DFT results

[r2SCAN] amorphous Ga-Zn oxide (Ga:Zn = 2:1), O atom (bonded to 1 Ga and 2 Zn; 3.32 Å from the defect) at an O vacancy (charge 0; the missing O was bonded to 2 Ga and 1 Zn; nearest metals Ga at 1.5 Å, Ga at 1.7 Å, Zn at 2.2 Å, Ga at 3.2 Å and Ga at 3.3 Å) (remark: not checked against measurements; a learned potential made the glass; with the core hole its sign may differ): O 1s binding energy shift without final-state effects, relative to the O average in the defect-free film = -0.40 eV, initial-state O 1s core-level binding energy shift relative to the same atom in the defect-free structure = 0.11 eV
[r2SCAN] amorphous ternary oxide containing indium and zinc in a mole ratio of 1 to 3, O atom (bonded to 3 In and 2 Zn; to 3 In and 1 Zn without the defect; 3.35 Å from the defect) at an O vacancy (charge 0; the missing O was bonded to 2 In and 2 Zn; nearest metals In at 1.7 Å, Zn at 2.3 Å, In at 2.5 Å, Zn at 2.6 Å and Zn at 3.1 Å) (remark: not checked against measurements; a learned potential made the glass; it may ionize in a larger cell; includes a lasting rearrangement of the glass; with the core hole its sign may differ): O 1s binding energy shift without final-state effects, relative to the O average in the defect-free film = 0.32 eV, initial-state O 1s core-level binding energy shift relative to the same atom in the defect-free structure = -0.38 eV
[r2SCAN] amorphous In-Zn oxide (In:Zn = 1:1), O atom (neighbours Zn at 2.00 Å (which has 3 O), Zn at 2.02 Å (5 O), In at 2.06 Å (5 O), In at 2.14 Å (5 O); 2.75 Å from the defect) at an O vacancy holding one H (charge +1; as H on metal; the missing O was bonded to 3 In and 1 Zn; nearest metals Zn at 1.9 Å, In at 2.2 Å, In at 2.6 Å, In at 2.7 Å and Zn at 2.7 Å) (remark: not checked against measurements; a learned potential made the glass; without the cell's charged background, about 0.2 eV higher per unit of positive charge; with the core hole its sign may differ): O 1s binding energy shift without final-state effects, relative to the O average in the defect-free film = 0.15 eV, initial-state O 1s core-level binding energy shift relative to the same atom in the defect-free structure = 0.36 eV
[r2SCAN] amorphous ternary oxide containing indium and gallium in a mole ratio of 1 to 1, O atom (bonded to 2 In and 1 Ga; 3.63 Å from the defect) at an O vacancy holding one H (charge +1; as H on metal; the missing O was bonded to 2 In and 1 Ga; nearest metals Ga at 1.7 Å, In at 2.1 Å, In at 2.8 Å, Ga at 3.1 Å and Ga at 3.2 Å) (remark: not checked against measurements; a learned potential made the glass; without the cell's charged background, about 0.2 eV higher per unit of positive charge; with the core hole its sign may differ): O 1s binding energy shift without final-state effects, relative to the O average in the defect-free film = 0.41 eV, initial-state O 1s core-level binding energy shift relative to the same atom in the defect-free structure = 0.15 eV
[r2SCAN] low-density amorphous InGaZnO₄ (5.53 g/cm³), O atom (bonded to 1 In, 1 Ga and 1 Zn; 2.92 Å from the defect) at an O vacancy holding one H (charge -1; as H on metal; the missing O was bonded to 1 In, 2 Ga and 1 Zn; nearest metals Ga at 1.8 Å, In at 2.5 Å, Ga at 2.5 Å, Zn at 2.7 Å and Zn at 2.9 Å) (remark: not checked against measurements; a learned potential made the glass; it may ionize in a larger cell; metals trap two of the electrons, and in HSE06 such forms are almost never as stable as charge +1; includes a lasting rearrangement of the glass; without the cell's charged background, about 0.2 eV higher per unit of positive charge; with the core hole its sign may differ): O 1s binding energy shift without final-state effects, relative to the O average in the defect-free film = -0.92 eV, initial-state O 1s core-level binding energy shift relative to the same atom in the defect-free structure = -0.48 eV
[r2SCAN] a-In–Ga–Zn–O with cation ratio In:Ga:Zn = 1:1:2, O atom (bonded to 1 In, 1 Ga and 1 Zn; 3.69 Å from the defect) at interstitial H (charge -1; as a hydroxyl; nearest metals Ga at 2.5 Å, Zn at 2.8 Å, In at 2.9 Å, Ga at 3.0 Å and Zn at 3.3 Å) (remark: not checked against measurements; a learned potential made the glass; metals trap two of the electrons, and in HSE06 such forms are almost never as stable as charge +1; includes a lasting rearrangement of the glass; without the cell's charged background, about 0.2 eV higher per unit of positive charge; with the core hole its sign may differ): O 1s binding energy shift without final-state effects, relative to the O average in the defect-free film = -0.38 eV, initial-state O 1s core-level binding energy shift relative to the same atom in the defect-free structure = 0.18 eV
[r2SCAN] amorphous ternary oxide containing gallium and zinc in a mole ratio of 5 to 1, O atom (bonded to 3 Ga; 2.95 Å from the defect) at an O vacancy holding one H (charge -1; as H on metal; the missing O was bonded to 3 Ga; nearest metals Ga at 1.5 Å, Ga at 1.7 Å, Ga at 2.1 Å, Ga at 3.2 Å and Ga at 3.4 Å) (remark: not checked against measurements; a learned potential made the glass; metals trap two of the electrons, and in HSE06 such forms are almost never as stable as charge +1; without the cell's charged background, about 0.2 eV higher per unit of positive charge; with the core hole its sign may differ): O 1s binding energy shift without final-state effects, relative to the O average in the defect-free film = 0.18 eV, initial-state O 1s core-level binding energy shift relative to the same atom in the defect-free structure = 0.32 eV
[r2SCAN] a-In–Ga–Zn–O with cation ratio In:Ga:Zn = 4:2:3, O atom (bonded to 2 In and 1 Zn; 3.51 Å from the defect) at an O vacancy (charge 0; the missing O was bonded to 3 In and 1 Zn; nearest metals Zn at 1.8 Å, In at 2.1 Å, In at 2.6 Å, In at 2.7 Å and Ga at 3.1 Å) (remark: not checked against measurements; a learned potential made the glass; with the core hole its sign may differ): O 1s binding energy shift without final-state effects, relative to the O average in the defect-free film = -0.22 eV, initial-state O 1s core-level binding energy shift relative to the same atom in the defect-free structure = -0.06 eV